Relaxed structures from a DFT study of Zr at the Σ11 (113)[1-10] symmetric tilt grain boundary in bcc Mo

They can include metastable forms and reference structures, such as a clean host or a free molecule. Learned potentials proposed many of the starting structures, and made any amorphous part.

A periodic cell (Mo167Zr), relaxed in r2SCAN with the first 24 atoms held:
168
Lattice="6.6838 7.3892 0 -6.6838 7.3892 0 0 0 27.1508" pbc="T T T"
Mo -1.114 4.393 0.204
Mo 3.342 4.393 0.204
Mo -5.57 7.175 0.159
Mo -1.114 7.175 0.159
Mo 3.342 7.175 0.159
Mo 1.114 11.782 0.204
Mo -1.114 1.754 0.411
Mo -3.342 9.143 0.411
Mo 1.114 9.143 0.411
Mo -3.342 6.43 1.465
Mo 1.114 6.43 1.465
Mo 5.57 6.43 1.465
Mo -3.342 3.718 1.669
Mo 1.114 3.717 1.669
Mo -1.114 11.107 1.669
Mo -5.57 8.432 25.178
Mo -1.114 8.432 25.178
Mo 3.342 8.432 25.178
Mo 1.114 3.627 25.896
Mo -1.114 11.016 25.896
Mo 3.342 11.016 25.896
Mo -3.342 6.364 26.037
Mo 1.114 6.364 26.037
Mo 5.57 6.364 26.037
Mo -5.57 8.524 2.284
Mo -1.114 8.524 2.283
Mo 3.342 8.524 2.284
Mo -1.115 5.726 2.745
Mo 3.342 5.726 2.75
Mo 1.112 13.115 2.75
Mo -1.115 3.084 3.092
Mo -3.343 10.474 3.086
Mo 1.113 10.474 3.086
Mo 5.57 7.806 3.649
Mo -3.342 7.806 3.652
Mo 1.115 7.806 3.652
Mo -3.344 5.061 4.145
Mo 1.115 5.061 4.145
Mo -1.114 12.448 4.147
Mo 1.113 2.422 4.572
Mo -1.113 9.815 4.564
Mo 3.345 9.811 4.572
Mo -5.572 7.107 5.075
Mo -1.114 7.106 5.068
Mo 3.345 7.108 5.075
Mo -1.114 4.426 5.54
Mo 3.34 4.422 5.548
Mo 1.115 11.811 5.548
Mo -1.113 1.76 6.002
Mo -3.342 9.146 5.991
Mo 1.115 9.146 5.991
Mo -3.342 6.454 6.473
Mo 1.117 6.454 6.473
Mo 5.571 6.457 6.475
Mo -3.343 3.759 6.962
Mo 1.117 3.76 6.962
Mo -1.113 11.149 6.973
Mo -5.567 8.465 7.442
Mo -1.113 8.475 7.417
Mo 3.34 8.465 7.443
Mo -1.113 5.763 7.926
Mo 3.34 5.762 7.933
Mo 1.118 13.152 7.933
Mo -1.112 3.093 8.373
Mo -3.336 10.484 8.388
Mo 1.112 10.484 8.387
Mo -3.348 7.818 8.832
Mo 1.123 7.818 8.833
Mo 5.571 7.805 8.839
Mo -3.373 5.107 9.338
Mo 1.146 5.108 9.338
Mo -1.113 12.49 9.356
Mo 1.112 2.474 9.806
Mo -1.112 9.848 9.807
Mo 3.348 9.863 9.806
Mo -5.579 7.108 10.242
Mo 3.354 7.108 10.242
Mo -1.113 7.172 10.197
Mo 3.365 4.423 10.898
Mo 1.095 11.812 10.898
Zr -1.112 4.499 11.017
Mo -1.112 1.734 11.198
Mo -3.338 9.172 11.187
Mo 1.113 9.173 11.188
Mo -3.397 6.38 11.586
Mo 1.173 6.379 11.587
Mo 5.572 6.368 11.607
Mo -1.112 11.156 12.331
Mo 1.206 3.769 12.395
Mo 3.253 11.159 12.395
Mo -5.565 8.426 12.462
Mo -1.112 8.379 12.459
Mo 3.34 8.427 12.462
Mo -3.352 7.612 13.73
Mo 1.13 7.612 13.73
Mo 5.573 7.624 13.743
Mo -1.113 3.003 13.833
Mo -3.336 10.39 13.787
Mo 1.112 10.389 13.787
Mo 3.356 5.656 14.061
Mo 1.102 13.045 14.063
Mo -1.113 5.63 14.173
Mo -5.565 8.355 15.048
Mo -1.11 8.35 15.041
Mo 3.344 8.355 15.048
Mo 1.123 3.667 15.286
Mo -1.112 11.059 15.262
Mo 3.337 11.056 15.287
Mo -3.347 6.263 15.869
Mo 1.123 6.263 15.869
Mo 5.572 6.263 15.864
Mo -1.112 1.674 16.341
Mo -3.337 9.053 16.341
Mo 1.114 9.053 16.341
Mo -1.111 4.318 16.704
Mo 3.35 4.306 16.681
Mo 1.111 11.695 16.681
Mo -5.57 6.985 17.248
Mo 3.346 6.985 17.247
Mo -1.112 6.99 17.254
Mo 1.118 2.335 17.74
Mo -1.111 9.722 17.735
Mo 3.344 9.725 17.741
Mo -3.342 4.982 18.167
Mo 1.116 4.982 18.167
Mo -1.113 12.368 18.162
Mo -3.34 7.682 18.663
Mo 1.116 7.682 18.663
Mo 5.571 7.681 18.661
Mo -1.112 2.981 19.142
Mo -3.339 10.368 19.139
Mo 1.115 10.369 19.139
Mo -1.112 5.648 19.592
Mo 3.345 5.646 19.587
Mo 1.114 13.036 19.587
Mo -5.569 8.342 20.075
Mo -1.113 8.343 20.077
Mo 3.343 8.342 20.075
Mo 1.116 3.645 20.559
Mo -1.113 11.034 20.557
Mo 3.343 11.034 20.559
Mo -3.342 6.329 21.035
Mo 1.115 6.329 21.035
Mo 5.57 6.328 21.033
Mo -1.112 1.641 21.519
Mo -3.34 9.031 21.519
Mo 1.116 9.031 21.52
Mo -1.114 4.309 21.978
Mo 3.343 4.308 21.977
Mo 1.113 11.697 21.977
Mo -5.569 6.984 22.432
Mo -1.113 6.984 22.434
Mo 3.344 6.984 22.433
Mo 1.115 2.314 22.944
Mo -1.113 9.704 22.944
Mo 3.343 9.704 22.944
Mo -3.343 4.939 23.39
Mo 1.114 4.939 23.39
Mo -1.114 12.329 23.389
Mo -3.342 7.697 23.835
Mo 1.115 7.697 23.835
Mo 5.57 7.696 23.835
Mo -1.114 2.975 24.475
Mo -3.342 10.365 24.475
Mo 1.114 10.365 24.475
Mo -1.113 5.622 24.77
Mo 3.343 5.622 24.77
Mo 1.115 13.011 24.77

A periodic cell (Mo167Zr), relaxed in r2SCAN with the first 24 atoms held:
168
Lattice="6.6838 7.3892 0 -6.6838 7.3892 0 0 0 27.1508" pbc="T T T"
Mo -1.114 4.393 0.204
Mo 3.342 4.393 0.204
Mo -5.57 7.175 0.159
Mo -1.114 7.175 0.159
Mo 3.342 7.175 0.159
Mo 1.114 11.782 0.204
Mo -1.114 1.754 0.411
Mo -3.342 9.143 0.411
Mo 1.114 9.143 0.411
Mo -3.342 6.43 1.465
Mo 1.114 6.43 1.465
Mo 5.57 6.43 1.465
Mo -3.342 3.718 1.669
Mo 1.114 3.717 1.669
Mo -1.114 11.107 1.669
Mo -5.57 8.432 25.178
Mo -1.114 8.432 25.178
Mo 3.342 8.432 25.178
Mo 1.114 3.627 25.896
Mo -1.114 11.016 25.896
Mo 3.342 11.016 25.896
Mo -3.342 6.364 26.037
Mo 1.114 6.364 26.037
Mo 5.57 6.364 26.037
Mo -5.57 8.521 2.283
Mo -1.114 8.522 2.283
Mo 3.342 8.523 2.282
Mo -1.115 5.724 2.749
Mo 3.341 5.723 2.748
Mo 1.113 13.113 2.749
Mo -1.114 3.083 3.085
Mo -3.343 10.472 3.085
Mo 1.112 10.472 3.086
Mo -3.341 7.803 3.652
Mo 1.114 7.803 3.652
Mo 5.57 7.803 3.652
Mo -3.343 5.058 4.144
Mo 1.113 5.057 4.143
Mo -1.115 12.447 4.143
Mo 1.115 2.418 4.567
Mo -1.112 9.808 4.568
Mo 3.343 9.808 4.568
Mo -5.57 7.103 5.071
Mo -1.113 7.103 5.071
Mo 3.342 7.104 5.067
Mo -1.114 4.417 5.544
Mo 3.342 4.418 5.542
Mo 1.114 11.807 5.544
Mo -1.114 1.753 5.99
Mo -3.341 9.142 5.992
Mo 1.115 9.142 5.99
Mo -3.34 6.447 6.472
Mo 1.116 6.448 6.474
Mo 5.572 6.448 6.474
Mo -3.341 3.754 6.96
Mo 1.113 3.756 6.961
Mo -1.111 11.146 6.961
Mo -5.568 8.462 7.438
Mo -1.113 8.462 7.438
Mo 3.344 8.463 7.438
Mo -1.115 5.76 7.928
Mo 3.343 5.764 7.918
Mo 1.118 13.149 7.928
Mo -1.111 3.095 8.381
Mo -3.339 10.489 8.373
Mo 1.116 10.484 8.38
Mo -3.34 7.816 8.839
Mo 1.118 7.809 8.835
Mo 5.569 7.809 8.836
Mo -3.341 5.093 9.341
Mo 1.116 5.097 9.343
Mo -1.114 12.486 9.343
Mo 1.112 2.464 9.793
Mo -1.107 9.853 9.793
Mo 3.345 9.858 9.798
Mo -5.577 7.095 10.239
Mo -1.103 7.095 10.238
Mo 3.344 7.098 10.24
Mo 3.345 4.431 10.85
Mo -1.104 4.425 10.892
Mo 1.111 11.814 10.891
Mo -1.118 1.777 11.176
Mo -3.339 9.152 11.16
Mo 1.124 9.166 11.176
Mo -3.339 6.354 11.569
Mo 1.118 6.374 11.594
Mo 5.572 6.373 11.595
Mo -3.339 3.785 12.317
Mo 1.055 3.798 12.272
Mo -1.05 11.185 12.271
Mo -5.561 8.416 12.446
Mo -1.117 8.415 12.446
Mo 3.345 8.441 12.449
Mo -3.338 7.518 13.732
Mo 1.103 7.649 13.724
Mo 5.589 7.649 13.725
Mo -1.123 3.023 13.781
Zr -3.339 10.406 13.766
Mo 1.128 10.412 13.781
Mo -1.082 5.645 14.007
Mo 1.085 13.034 14.002
Mo 3.343 5.816 14.157
Mo -5.553 8.357 15.049
Mo -1.121 8.356 15.048
Mo 3.347 8.369 15.042
Mo -3.339 3.696 15.251
Mo 1.061 3.698 15.294
Mo -1.055 11.088 15.294
Mo -3.339 6.26 15.897
Mo 1.111 6.286 15.866
Mo 5.579 6.286 15.866
Mo -1.115 1.674 16.341
Mo 1.121 9.064 16.34
Mo -3.338 9.057 16.354
Mo -1.106 4.319 16.677
Mo 3.345 4.327 16.701
Mo 1.112 11.708 16.677
Mo -5.574 6.994 17.247
Mo -1.104 6.994 17.247
Mo 3.345 7 17.255
Mo 1.115 2.348 17.742
Mo -1.108 9.737 17.742
Mo 3.346 9.739 17.733
Mo -3.34 4.993 18.169
Mo 1.119 4.995 18.173
Mo -1.115 12.385 18.173
Mo -3.34 7.7 18.661
Mo 1.118 7.695 18.665
Mo 5.571 7.695 18.665
Mo -1.11 2.99 19.139
Mo -3.339 10.384 19.147
Mo 1.116 10.379 19.14
Mo -1.114 5.657 19.585
Mo 3.344 5.658 19.593
Mo 1.118 13.046 19.586
Mo -5.568 8.352 20.074
Mo -1.113 8.353 20.074
Mo 3.343 8.354 20.077
Mo 1.114 3.655 20.56
Mo -1.11 11.044 20.56
Mo 3.344 11.041 20.56
Mo -3.34 6.337 21.038
Mo 1.115 6.338 21.037
Mo 5.571 6.338 21.037
Mo -1.112 1.649 21.521
Mo -3.34 9.038 21.519
Mo 1.116 9.038 21.521
Mo -1.113 4.314 21.977
Mo 3.342 4.315 21.98
Mo 1.115 11.703 21.977
Mo -5.569 6.989 22.432
Mo -1.113 6.989 22.432
Mo 3.343 6.989 22.434
Mo 1.115 2.319 22.945
Mo -1.112 9.708 22.946
Mo 3.343 9.708 22.945
Mo -3.342 4.944 23.389
Mo 1.114 4.944 23.39
Mo -1.114 12.333 23.39
Mo -3.341 7.701 23.838
Mo 1.114 7.701 23.837
Mo 5.57 7.701 23.837
Mo -1.114 2.979 24.475
Mo -3.342 10.368 24.474
Mo 1.114 10.368 24.475
Mo -1.113 5.625 24.77
Mo 3.343 5.625 24.772
Mo 1.115 13.014 24.771

A periodic cell (Mo167Zr), relaxed in r2SCAN with the first 24 atoms held:
168
Lattice="6.6838 7.3892 0 -6.6838 7.3892 0 0 0 27.1508" pbc="T T T"
Mo -1.114 4.393 0.204
Mo 3.342 4.393 0.204
Mo -5.57 7.175 0.159
Mo -1.114 7.175 0.159
Mo 3.342 7.175 0.159
Mo 1.114 11.782 0.204
Mo -1.114 1.754 0.411
Mo -3.342 9.143 0.411
Mo 1.114 9.143 0.411
Mo -3.342 6.43 1.465
Mo 1.114 6.43 1.465
Mo 5.57 6.43 1.465
Mo -3.342 3.718 1.669
Mo 1.114 3.717 1.669
Mo -1.114 11.107 1.669
Mo -5.57 8.432 25.178
Mo -1.114 8.432 25.178
Mo 3.342 8.432 25.178
Mo 1.114 3.627 25.896
Mo -1.114 11.016 25.896
Mo 3.342 11.016 25.896
Mo -3.342 6.364 26.037
Mo 1.114 6.364 26.037
Mo 5.57 6.364 26.037
Mo -5.57 8.524 2.282
Mo -1.113 8.524 2.281
Mo 3.342 8.525 2.279
Mo -1.114 5.726 2.749
Mo 1.112 13.115 2.749
Mo 3.341 5.725 2.75
Mo -1.115 3.085 3.085
Mo -3.343 10.474 3.082
Mo 1.113 10.474 3.085
Mo -3.342 7.805 3.652
Mo 1.115 7.807 3.653
Mo 5.569 7.806 3.653
Mo -3.343 5.06 4.137
Mo 1.114 5.06 4.143
Mo -1.116 12.45 4.144
Mo 1.115 2.423 4.567
Mo -1.113 9.813 4.567
Mo 3.343 9.812 4.572
Mo -5.57 7.106 5.068
Mo -1.113 7.106 5.068
Mo 3.342 7.107 5.069
Mo -1.112 4.422 5.544
Mo 3.342 4.423 5.548
Mo 1.112 11.811 5.544
Mo -1.113 1.755 5.991
Mo -3.341 9.15 5.982
Mo 1.114 9.144 5.991
Mo -3.34 6.451 6.474
Mo 1.118 6.453 6.478
Mo 5.568 6.453 6.478
Mo -3.341 3.754 6.946
Mo 1.117 3.762 6.963
Mo -1.114 11.15 6.963
Mo -5.571 8.472 7.433
Mo -1.111 8.472 7.433
Mo 3.343 8.465 7.442
Mo -1.107 5.768 7.922
Mo 3.343 5.769 7.928
Mo 1.109 13.157 7.922
Mo -1.114 3.101 8.384
Mo -3.34 10.492 8.386
Mo 1.119 10.491 8.385
Mo -3.34 7.832 8.808
Mo 1.118 7.815 8.843
Mo 5.568 7.815 8.843
Mo -3.341 5.096 9.326
Mo 1.119 5.098 9.355
Mo -1.117 12.487 9.355
Mo 1.118 2.476 9.792
Mo -1.113 9.865 9.793
Mo 3.344 9.87 9.799
Mo -5.583 7.111 10.22
Mo -1.097 7.112 10.22
Mo 3.344 7.109 10.251
Mo -1.099 4.438 10.895
Mo 3.345 4.433 10.89
Mo 1.104 11.827 10.894
Mo -1.107 1.8 11.184
Mo -3.34 9.178 11.185
Mo 1.113 9.19 11.184
Mo -3.34 6.362 11.44
Mo 1.125 6.369 11.603
Mo 5.564 6.368 11.603
Mo -3.34 3.818 12.324
Mo 1.125 3.784 12.318
Mo -1.12 11.173 12.318
Mo -5.605 8.434 12.437
Mo -1.074 8.433 12.438
Mo 3.345 8.454 12.453
Zr -3.339 7.426 13.726
Mo 5.549 7.65 13.727
Mo 1.144 7.651 13.727
Mo -1.105 3.021 13.784
Mo -3.339 10.418 13.781
Mo 1.11 10.409 13.784
Mo 3.343 5.642 14.004
Mo -0.971 5.621 14.077
Mo 0.975 13.01 14.068
Mo -5.596 8.368 15.054
Mo -1.079 8.367 15.054
Mo 3.347 8.393 15.053
Mo -3.339 3.716 15.236
Mo 1.134 3.679 15.258
Mo -1.127 11.069 15.257
Mo 1.137 6.272 15.857
Mo 5.553 6.272 15.857
Mo -3.339 6.26 16.005
Mo -1.107 1.689 16.334
Mo -3.338 9.059 16.337
Mo 1.115 9.079 16.334
Mo -1.099 4.324 16.677
Mo 3.346 4.317 16.685
Mo 1.106 11.713 16.677
Mo 3.345 7.003 17.236
Mo -5.588 7.002 17.259
Mo -1.09 7.002 17.259
Mo 1.12 2.348 17.744
Mo -1.112 9.738 17.743
Mo 3.346 9.748 17.741
Mo -3.34 4.991 18.174
Mo 1.122 4.988 18.161
Mo -1.118 12.377 18.161
Mo -3.339 7.705 18.689
Mo 1.12 7.694 18.66
Mo 5.569 7.694 18.66
Mo -1.115 2.992 19.137
Mo -3.339 10.378 19.137
Mo 1.12 10.381 19.136
Mo -1.107 5.658 19.589
Mo 3.344 5.659 19.587
Mo 1.111 13.047 19.589
Mo 3.344 8.349 20.07
Mo -5.571 8.354 20.078
Mo -1.109 8.354 20.077
Mo 1.117 3.654 20.559
Mo -1.113 11.043 20.559
Mo 3.344 11.039 20.573
Mo -3.34 6.334 21.034
Mo 1.118 6.337 21.032
Mo 5.568 6.337 21.032
Mo -1.111 1.647 21.521
Mo -3.339 9.04 21.527
Mo 1.116 9.037 21.521
Mo -1.111 4.315 21.976
Mo 3.343 4.314 21.974
Mo 1.113 11.704 21.976
Mo -5.569 6.988 22.434
Mo -1.112 6.988 22.435
Mo 3.344 6.99 22.434
Mo 1.115 2.32 22.945
Mo -1.113 9.709 22.945
Mo 3.344 9.709 22.939
Mo -3.342 4.944 23.396
Mo 1.115 4.944 23.391
Mo -1.115 12.333 23.391
Mo -3.341 7.7 23.834
Mo 1.115 7.701 23.835
Mo 5.57 7.701 23.835
Mo -1.114 2.978 24.475
Mo -3.342 10.367 24.479
Mo 1.114 10.367 24.476
Mo -1.112 5.625 24.77
Mo 3.343 5.624 24.769
Mo 1.114 13.014 24.77

A slab (Mo167Zr), relaxed in r2SCAN with the first 24 atoms held:
168
Lattice="6.6838 7.3892 0 -6.6838 7.3892 0 0 0 38.97" pbc="T T F"
Mo -5.569 8.437 18.043
Mo -1.113 8.437 18.043
Mo 3.343 8.437 18.043
Mo 1.115 3.625 18.766
Mo -1.113 11.015 18.766
Mo 3.343 11.015 18.766
Mo -3.341 6.361 18.899
Mo 1.115 6.361 18.899
Mo 5.571 6.361 18.899
Mo -1.113 4.411 20.211
Mo 3.343 4.411 20.211
Mo -5.569 7.198 20.186
Mo -1.113 7.197 20.186
Mo 3.343 7.198 20.186
Mo 1.115 11.8 20.211
Mo -1.113 1.77 20.384
Mo -3.341 9.159 20.384
Mo 1.115 9.159 20.384
Mo -3.341 6.44 21.475
Mo 1.115 6.44 21.475
Mo 5.571 6.44 21.475
Mo -3.341 3.725 21.682
Mo 1.115 3.724 21.682
Mo -1.113 11.114 21.682
Mo -3.373 7.748 6.525
Mo 1.147 7.747 6.527
Mo 5.572 7.664 6.522
Mo -1.112 2.786 6.919
Mo -3.365 10.333 6.934
Mo 1.139 10.334 6.934
Zr -1.114 5.632 6.962
Mo 3.327 5.588 7.369
Mo 1.131 12.977 7.368
Mo -5.567 8.318 7.711
Mo 3.343 8.318 7.711
Mo -1.112 8.394 7.703
Mo -1.112 11.027 8.145
Mo 1.079 3.629 8.161
Mo 3.38 11.019 8.16
Mo 5.572 6.348 8.634
Mo -3.36 6.373 8.629
Mo 1.136 6.373 8.629
Mo -1.111 1.662 9.162
Mo -3.337 9.096 9.157
Mo 1.115 9.097 9.158
Mo -1.111 4.365 9.604
Mo 3.342 4.369 9.614
Mo 1.119 11.758 9.614
Mo -5.55 7.041 10.103
Mo -1.112 7.021 10.051
Mo 3.326 7.041 10.103
Mo 1.122 2.324 10.558
Mo -1.111 9.721 10.559
Mo 3.339 9.713 10.557
Mo -3.333 4.998 11.033
Mo 1.109 4.999 11.034
Mo -1.112 12.388 11.034
Mo -3.335 7.685 11.522
Mo 1.11 7.685 11.522
Mo 5.572 7.689 11.533
Mo -1.112 2.989 11.99
Mo -3.342 10.374 12.01
Mo 1.118 10.374 12.01
Mo -1.112 5.671 12.469
Mo 3.338 5.664 12.466
Mo 1.122 13.054 12.466
Mo -5.57 8.361 12.938
Mo -1.112 8.354 12.933
Mo 3.346 8.361 12.938
Mo 1.113 3.652 13.399
Mo -1.112 11.045 13.405
Mo 3.347 11.042 13.399
Mo -3.341 6.344 13.879
Mo 1.116 6.344 13.88
Mo 5.572 6.343 13.879
Mo -1.112 1.656 14.383
Mo -3.34 9.044 14.372
Mo 1.116 9.043 14.372
Mo -1.113 4.321 14.831
Mo 3.343 4.322 14.841
Mo 1.115 11.711 14.841
Mo -5.568 6.998 15.296
Mo -1.113 7.002 15.296
Mo 3.342 6.998 15.296
Mo 1.115 2.324 15.807
Mo -1.112 9.711 15.807
Mo 3.343 9.712 15.807
Mo -3.34 4.942 16.244
Mo 1.114 4.942 16.244
Mo -1.113 12.333 16.248
Mo -3.341 7.698 16.695
Mo 1.114 7.698 16.695
Mo 5.571 7.696 16.692
Mo -1.114 2.98 17.345
Mo -3.341 10.368 17.337
Mo 1.113 10.369 17.336
Mo -1.113 5.626 17.638
Mo 3.342 5.628 17.641
Mo 1.116 13.017 17.641
Mo -5.568 8.526 22.313
Mo -1.112 8.527 22.312
Mo 3.344 8.527 22.312
Mo -1.113 5.727 22.773
Mo 3.342 5.727 22.773
Mo 1.114 13.116 22.773
Mo -1.113 3.087 23.093
Mo -3.341 10.477 23.094
Mo 1.115 10.477 23.094
Mo -3.341 7.812 23.676
Mo 1.115 7.812 23.676
Mo 5.571 7.812 23.676
Mo -3.341 5.069 24.159
Mo 1.115 5.069 24.159
Mo -1.113 12.458 24.159
Mo 1.116 2.427 24.593
Mo -1.112 9.816 24.593
Mo 3.344 9.816 24.593
Mo -5.568 7.113 25.1
Mo -1.112 7.113 25.1
Mo 3.344 7.113 25.1
Mo -1.113 4.42 25.574
Mo 3.342 4.42 25.574
Mo 1.115 11.809 25.574
Mo -1.112 1.758 26.015
Mo -3.34 9.147 26.015
Mo 1.116 9.147 26.015
Mo -3.34 6.45 26.492
Mo 1.116 6.45 26.492
Mo 5.572 6.45 26.493
Mo -3.34 3.766 26.972
Mo 1.116 3.766 26.972
Mo -1.112 11.155 26.972
Mo -5.568 8.459 27.46
Mo -1.112 8.459 27.459
Mo 3.344 8.459 27.459
Mo -1.112 5.78 27.945
Mo 3.344 5.78 27.945
Mo 1.116 13.169 27.945
Mo -1.112 3.105 28.415
Mo -3.34 10.494 28.414
Mo 1.116 10.494 28.414
Mo -3.339 7.828 28.868
Mo 1.117 7.828 28.868
Mo 5.572 7.828 28.868
Mo -3.34 5.156 29.364
Mo 1.116 5.156 29.365
Mo -1.112 12.545 29.364
Mo 1.116 2.473 29.816
Mo -1.112 9.863 29.816
Mo 3.344 9.863 29.816
Mo -5.569 7.132 30.364
Mo -1.113 7.132 30.364
Mo 3.343 7.132 30.364
Mo -1.113 4.404 30.817
Mo 3.343 4.404 30.817
Mo 1.115 11.793 30.817
Mo -1.113 1.719 31.27
Mo -3.341 9.108 31.27
Mo 1.115 9.108 31.27
Mo -3.341 6.388 31.605
Mo 1.115 6.388 31.605
Mo 5.571 6.388 31.605
Mo 1.114 3.687 32.036
Mo -1.114 11.076 32.036
Mo 3.342 11.076 32.036
Mo -5.57 8.512 32.459
Mo -1.114 8.512 32.459
Mo 3.342 8.512 32.459

A slab (Mo167Zr), relaxed in r2SCAN with the first 24 atoms held:
168
Lattice="6.6838 7.3892 0 -6.6838 7.3892 0 0 0 38.97" pbc="T T F"
Mo -5.569 8.437 18.043
Mo -1.113 8.437 18.043
Mo 3.343 8.437 18.043
Mo 1.115 3.625 18.766
Mo -1.113 11.015 18.766
Mo 3.343 11.015 18.766
Mo -3.341 6.361 18.899
Mo 1.115 6.361 18.899
Mo 5.571 6.361 18.899
Mo -1.113 4.411 20.211
Mo 3.343 4.411 20.211
Mo -5.569 7.198 20.186
Mo -1.113 7.197 20.186
Mo 3.343 7.198 20.186
Mo 1.115 11.8 20.211
Mo -1.113 1.77 20.384
Mo -3.341 9.159 20.384
Mo 1.115 9.159 20.384
Mo -3.341 6.44 21.475
Mo 1.115 6.44 21.475
Mo 5.571 6.44 21.475
Mo -3.341 3.725 21.682
Mo 1.115 3.724 21.682
Mo -1.113 11.114 21.682
Mo -3.342 7.725 6.512
Mo 1.114 7.725 6.513
Mo 5.57 7.725 6.512
Mo -1.114 2.899 6.932
Mo -3.342 10.288 6.932
Mo 1.114 10.288 6.932
Mo -1.113 5.598 7.366
Mo 3.343 5.598 7.366
Mo 1.115 12.987 7.366
Mo -5.569 8.324 7.699
Mo -1.113 8.324 7.699
Mo 3.343 8.324 7.699
Mo 1.116 3.618 8.156
Mo -1.112 11.007 8.156
Mo 3.344 11.007 8.156
Mo -3.341 6.348 8.604
Mo 1.115 6.348 8.604
Mo 5.571 6.348 8.604
Mo -1.111 1.689 9.157
Mo -3.339 9.078 9.157
Mo 1.117 9.078 9.157
Mo -1.111 4.37 9.605
Mo 3.345 4.37 9.605
Mo 1.117 11.759 9.605
Mo -5.568 7.041 10.102
Mo -1.112 7.041 10.102
Mo 3.344 7.041 10.102
Mo 1.116 2.322 10.552
Mo -1.112 9.712 10.552
Mo 3.344 9.712 10.552
Mo -3.34 4.997 11.034
Mo 1.116 4.997 11.034
Mo -1.112 12.386 11.034
Mo -3.341 7.678 11.514
Mo 1.115 7.678 11.515
Mo 5.571 7.678 11.514
Mo -1.112 2.983 12.007
Mo -3.34 10.372 12.007
Mo 1.116 10.372 12.008
Mo -1.113 5.662 12.464
Mo 3.343 5.662 12.464
Mo 1.115 13.051 12.464
Mo -5.568 8.358 12.944
Mo -1.112 8.358 12.944
Mo 3.344 8.358 12.944
Mo 1.115 3.648 13.4
Mo -1.113 11.038 13.4
Mo 3.343 11.038 13.4
Mo -3.34 6.342 13.88
Mo 1.116 6.342 13.88
Mo 5.572 6.342 13.88
Mo -1.112 1.65 14.368
Mo -3.34 9.039 14.368
Mo 1.116 9.039 14.368
Mo -1.113 4.32 14.841
Mo 3.343 4.32 14.841
Mo 1.115 11.71 14.841
Mo -5.569 6.998 15.293
Mo -1.113 6.998 15.293
Mo 3.343 6.998 15.293
Mo 1.116 2.322 15.811
Mo -1.112 9.712 15.811
Mo 3.343 9.711 15.811
Mo -3.341 4.942 16.243
Mo 1.115 4.942 16.243
Mo -1.113 12.331 16.243
Mo -3.341 7.696 16.695
Mo 1.115 7.696 16.694
Mo 5.571 7.696 16.695
Mo -1.114 2.978 17.334
Mo -3.342 10.367 17.334
Mo 1.114 10.367 17.334
Mo -1.113 5.626 17.642
Mo 3.343 5.626 17.642
Mo 1.115 13.016 17.642
Mo -5.568 8.525 22.315
Mo -1.113 8.527 22.314
Mo 3.345 8.527 22.313
Mo -1.113 5.726 22.771
Mo 3.341 5.726 22.772
Mo 1.115 13.116 22.767
Mo -1.112 3.085 23.094
Mo -3.341 10.475 23.094
Mo 1.115 10.475 23.097
Mo -3.341 7.808 23.675
Mo 1.116 7.81 23.674
Mo 5.572 7.808 23.675
Mo -3.34 5.065 24.161
Mo 1.115 5.063 24.16
Mo -1.113 12.454 24.161
Mo 1.116 2.423 24.593
Mo -1.112 9.811 24.591
Mo 3.345 9.811 24.591
Mo -5.568 7.106 25.106
Mo -1.111 7.108 25.099
Mo 3.343 7.108 25.099
Mo -1.112 4.417 25.572
Mo 3.343 4.417 25.572
Mo 1.115 11.806 25.563
Mo -1.114 1.753 26.017
Mo -3.337 9.142 26.017
Mo 1.116 9.14 26.016
Mo -3.342 6.446 26.494
Mo 1.116 6.447 26.488
Mo 5.574 6.445 26.494
Mo -3.341 3.76 26.979
Mo 1.116 3.751 26.982
Mo -1.11 11.15 26.979
Mo -5.568 8.461 27.46
Mo -1.114 8.453 27.46
Mo 3.346 8.453 27.46
Mo -1.111 5.77 27.943
Mo 3.343 5.769 27.943
Mo 1.117 13.168 27.959
Mo -1.108 3.097 28.41
Mo -3.344 10.487 28.41
Mo 1.117 10.49 28.409
Mo -3.337 7.82 28.863
Mo 1.116 7.817 28.866
Mo 5.571 7.82 28.863
Mo -3.329 5.136 29.363
Mo 1.116 5.141 29.351
Mo -1.123 12.525 29.363
Mo -1.122 9.851 29.816
Mo 3.354 9.851 29.817
Mo 1.116 2.438 29.878
Mo -5.569 7.101 30.322
Mo -1.104 7.119 30.36
Mo 3.333 7.118 30.361
Mo -1.113 4.403 30.814
Mo 3.343 4.403 30.814
Mo 1.115 11.772 30.82
Mo -1.156 1.723 31.246
Mo -3.298 9.114 31.245
Mo 1.116 9.11 31.264
Mo -3.353 6.389 31.59
Mo 1.114 6.351 31.601
Mo 5.586 6.387 31.588
Mo 1.114 3.755 32.037
Mo -1.105 11.073 32.049
Mo 3.334 11.074 32.048
Mo -1.094 8.51 32.459
Mo 3.323 8.509 32.459
Zr -5.569 8.374 32.726
